{"compound": "acetic acid adsorbed on amorphous SiO2 with 4.1 Si-CH3 per nm²", "system": "coverage 0.69 per nm², intact", "method": "CCSD(T)-corrected RPA+rSE//r2SCAN+rVV10", "remark": "not checked against measurements; one small patch, and a learned potential made the glass; at best metastable, as a reacted form is lower in r2SCAN+rVV10", "ΔE_ads (negative means binding) [eV]": -0.53}
{"compound": "gas-phase DEA reaction SnH2(CO) + e⁻ → SnH(CO)⁻ + H", "method": "r2SCAN-D4//ωB97X-D3(BJ)", "remark": "not checked against measurements", "0 K thermochemical threshold energy [eV]": 1.08}
{"compound": "Mo-terminated A15 Mo3Si(001) / 7 atomic planes of N-terminated rock-salt TiN(111) / Mo-terminated A15 Mo3Si(001) junction", "system": "listed from the bottom up, matched at 3:10:3 surface cells, strained by up to 3.9%, close-packed rows parallel", "method": "DFT (r2SCAN)", "remark": "an idealized interface; a lower structure may exist", "net Bader charge per unit area of the lower Mo3Si [e/nm²]": 9.5, "net Bader charge of the TiN normalised by interface area [e/nm²]": -19.2, "net Bader charge per area of the upper Mo3Si [e/nm²]": 9.6}
{"compound": "GaN (gallium(III) nitride)", "system": "Pd_Ga defect, net spin 2 μB at charge +1 and 3 μB at charge 0", "method": "DD-r2SCAN", "remark": "such values missed their lab check", "PL FWHM (0 K, electron capture, initial charge +1) [eV]": 0.42}
{"compound": "RuAl (ruthenium monoaluminide)", "space_group": "Pm-3m", "system": "free-standing 2.95 nm thick (110) film, 14 atomic layers, with 7.9 F atoms/nm² adsorbed in an ordered layer on the top face, 300 K, current along [001]", "method": "DFT (r2SCAN)", "remark": "not checked against measurements; magnetic here, unlike the bulk, perhaps spuriously; functionals differ widely on its moments", "ballistic conductance per unit width at E − EF = -0.2 eV [G₀/nm]": 47.4, "ballistic conductance per unit width at E − EF = -0.1 eV [G₀/nm]": 45.8, "ballistic conductance per unit width at E − EF = +0.1 eV [G₀/nm]": 40.5, "ballistic conductance per unit width at E − EF = +0.2 eV [G₀/nm]": 36.4}
{"compound": "a free-standing (111) film of 8 cation layers cut from polar orthorhombic (Pca21) HfO2", "system": "polar axis c, bare", "method": "LDA on r2SCAN+rVV10 geometries", "remark": "not checked against measurements", "energy of the parent bulk crystal relative to the bulk monoclinic (P21/c) phase [meV per cation]": 48.6, "vacuum level of the positively polarized surface relative to the negatively polarized surface [eV]": -3.32}
{"compound": "gas-phase electron–SrF2 collision process yielding the SrF⁺ fragment ion, a neutral F atom and 2 free electrons", "method": "PBE0-D3(BJ)//ωB97X-D3(BJ)", "remark": "not checked against measurements", "0 K thermochemical threshold energy [eV]": 11.14}
{"compound": "CH2C(O)CHC(C)O/Mo(111)", "method": "r2SCAN+rVV10//rev-vdW-DF2", "remark": "the same calculation in rev-vdW-DF2 missed its lab check", "energy of formation from CH4(g), H2O(g) and H2(g) [eV]": 3.49}
{"compound": "low-density a-InGaZnO4 model with ρ = 4.75 g·cm⁻³", "system": "O atom (bonded to 1 In, 2 Ga and 1 Zn at 1.86 to 2.41 Å), defect-free, quenched sample 6", "method": "DFT (r2SCAN)", "remark": "such values missed their lab check; a learned potential made the glass", "¹⁷O quadrupolar coupling constant C_Q [MHz]": 2.81, "EFG tensor asymmetry": 0.32}
{"compound": "isolated AlN(0001) slab of 6 cation planes built from the P6_3mc wurtzite phase", "system": "2×2 cell, with 3 × (Cl⁻ added on the positive face and H⁺ added on the negative face) per 33 Å² cell", "method": "r2SCAN+rVV10", "remark": "not checked against measurements", "mid-film polar off-centering as a proportion of bulk, measured along the bulk off-centering direction [%]": 104, "magnitude of the in-plane cation–anion polar displacement at the film center [Å]": 0.000, "out-of-plane cation displacement relative to the anions at the slab centre (towards the positive face) [Å]": 0.613}
{"compound": "monoclinic gallia", "system": "Cd_Ga defect, charge -1, on the Ga site with 6 O at 1.94 to 2.07 Å, atom: Ga with 6 O at 1.90 to 2.08 Å, 3.1 Å from the defect", "method": "PBEsol ΔSCF on r2SCAN geometries", "remark": "such values missed their lab check, which had only other elements", "Ga 2p binding energy shift with respect to the corresponding site in the pristine bulk [eV]": -0.49, "Ga 2p core-level binding energy shift relative to the average over Ga sites in the perfect crystal [eV]": -0.56}
{"compound": "Sn-doped Σ3 (112)[1-10] symmetric tilt grain boundary of fcc Rh", "system": "substituting for Rh 0.5 Å from the boundary plane, one solute atom per 0.71 nm²", "method": "DFT (r2SCAN)", "remark": "this method missed its lab check", "E_seg relative to a substitutional site in bulk Rh (negative if bound) [eV]": -0.28}
{"compound": "W", "space_group": "Pm-3n", "system": "Cu migration by the vacancy mechanism, on W's site, paired with a vacancy of W", "method": "DFT (r2SCAN)", "remark": "this method missed its lab check on differences between solutes", "diffusion activation energy at the equilibrium vacancy concentration [eV]": 6.67, "Ea for diffusion at constant cv [eV]": 2.91}
{"compound": "surface reaction HCl_ad → Cl_ad + H_ad on Ir(111) in the presence of 5.8 preadsorbed O per nm²", "system": "1.03 nm² cell", "method": "optB88-vdW//rev-vdW-DF2", "remark": "the same calculation in rev-vdW-DF2 missed its lab check on clean surfaces' barriers", "reverse Ea relative to isolated adsorbed products [eV]": 0.88, "difference in gas-referenced transition-state energy between the covered and clean surfaces (covered − clean) [eV]": -0.05}
{"compound": "Si–Ge oxidation by H2O2(aq) in SiGe modeled as the SiH(GeH3)(OH)-GeH3 cluster", "system": "3 further explicit waters, etchant at 1 mol/L, multistep oxidation", "method": "r2SCAN-D4/SMD//B3LYP-D4", "remark": "this method missed its lab check; the change with temperature is unreliable; ωB97M-V's barriers for Ge and SiGe are far above those from measured etch rates", "log₁₀(k_TST/s⁻¹) per bond (80 °C, [etchant] = 1 M)": 2.2}
{"compound": "clean TiN(100) surface", "system": "ordered monolayer of the thiol C11H24S (R-SH → RS* + ½ H2, R = undecyl), 3.74 molecules per nm², 1 per cell", "method": "rev-vdW-DF2", "remark": "this kind of calculation missed its lab check; such changes were mostly too negative", "work function change upon coating [eV]": 0.90}
{"compound": "Ge monovacancy in the vicinity of the Si0.75Ge0.25(001)/SiO2 interface with Si0.75Ge0.25 epitaxially strained to Si", "system": "6.3 Å into the Si0.75Ge0.25 from interface 1, at a site bonded to 1 Ge + 3 Si, Fermi level at the VBM of Si0.75Ge0.25, against Ge", "method": "hybrid DFT (HSE06)", "remark": "one site in one model; a nearby site is lower; a lower state of another sort isn't counted; not checked against measurements", "defect formation energy E_f for q = +1 [eV]": 3.97}
{"compound": "CuAl", "space_group": "C2/m", "system": "randomly placed Cu atoms on Al sites, 6.0 per 100 lattice sites, or 12% of the Al sites", "method": "DFT (PBEsol)", "root mean square deviation (RMSD) of atomic positions from the lattice sites [Å]": 0.08, "largest principal strain against the perfect crystal at equal volume (in any cell, uncertain by up to 2 points) [%]": 1.3}
{"compound": "appearance of F⁺ from gaseous MnOF2 under electron impact (co-products: MnOF + 2 e⁻)", "method": "B2GP-PLYP-D3(BJ)//ωB97X-D3(BJ)", "remark": "not checked against measurements; the double hybrid and the other functionals disagree; spin-contaminated", "0 K thermochemical threshold energy [eV]": 20.79}
{"compound": "5-layer stack of BN in Ab Bc Ab Ba Ac stacking", "system": "sites lettered from the bottom, anions in capitals", "method": "r2SCAN+rVV10", "interplanar spacing across the van der Waals gap between layers 1 and 2 from the bottom [Å]": 3.277, "interplanar spacing across the van der Waals gap between layers 2 and 3 from the bottom [Å]": 3.261, "interplanar spacing across the van der Waals gap between layers 3 and 4 from the bottom [Å]": 3.269, "interplanar spacing across the van der Waals gap between layers 4 and 5 from the bottom [Å]": 3.275}
{"compound": "Si0.5Ge0.5(100)-(2×1) with H-capped dimers (one H per dimer atom) and adsorbed C2H2", "system": "coverage 0.82 per nm², intact", "method": "r2SCAN+rVV10", "remark": "one random arrangement of the alloy; at best metastable, as a reacted form is lower in r2SCAN+rVV10", "surface distortion energy [eV]": 0.01, "E(adsorbate in adsorbed geometry) − E(relaxed free adsorbate) [eV]": 0.00, "interaction energy of the deformed adsorbate and surface [eV]": -0.15, "nonlocal correlation contribution to the adsorption energy (dispersion) [eV]": -0.12, "adsorption ΔZPE [eV]": 0.02, "top harmonic vibrational wavenumber of the adsorbate [cm-1]": 3513}
{"compound": "uncovered (111) face of CoSi2 with a terminal silicon–cobalt–silicon trilayer", "system": "surface Co atom (bonded to 7 Si, and to I of the adsorbate; 0.4 Å below the adsorbate-free surface's top heavy atom) beside intact adsorbed HI, coverage 0.91 per nm²", "method": "r2SCAN ΔSCF on r2SCAN+rVV10 geometries", "remark": "its lab check passed, but had no case like this; at best metastable, as a reacted form is lower", "Co 2p3/2 core-level shift with respect to the substrate line [eV]": -0.31, "initial-state contribution to the Co 2p3/2 core-level shift relative to the substrate peak [eV]": -0.11, "relaxation contribution to the Co 2p3/2 chemical shift with respect to the substrate peak [eV]": -0.20}
{"compound": "Si (elemental silicon)", "system": "Ta_Si defect, charge -1, 2 unpaired electrons, no free-carrier scattering, 1e20 defects/cm³", "method": "PBEsol (partly with r2SCAN force constants) + T-matrix and Boltzmann transport", "remark": "the same calculation in r2SCAN missed its lab check on dopants that give free carriers; leaves out scattering by the defect's spin or reorientation; from a small supercell, whose images affect the defect strongly", "κL (300 K, boundary MFP 20 nm) [W/mK]": 10.7, "κL (300 K, boundary MFP 100 nm) [W/mK]": 18.6, "κL (300 K, boundary MFP 1000 nm) [W/mK]": 25.8}
{"compound": "RhCl(CO)* → RhCl* + CO* on Si-terminated RhSi(011) (MnP type, lattice parameters b < a < c)", "method": "optB88-vdW//rev-vdW-DF2", "remark": "this method puts whole depositions too far uphill", "surface reaction energy ΔE, each adsorbate in its own cell [eV]": 0.59}